First-principles data

We ran hybrid DFT (HSE06) on O interstitial in amorphous InGaZnO<sub>4</sub> (site with a peroxide configuration at q = 0, one O bonded to two Ga (1.95, 2.16 Å), the other to Zn (1.99 Å) and Ga (2.03 Å)) (remark: a learned potential made the glass; not checked against measurements, and a related check on crystals missed; a single hole may be bound too weakly; one site in one model; includes a lasting rearrangement of the glass) and found that its trap depth E<sub>c</sub> − E<sub>t</sub> (0/-) is -0.20 eV, its trap depth E<sub>c</sub> − E<sub>t</sub> (-/2-) is 1.26 eV, its trap level E<sub>t</sub> − E<sub>v</sub> (0/-) is 2.85 eV and its trap level E<sub>t</sub> − E<sub>v</sub> (-/2-) is 1.39 eV.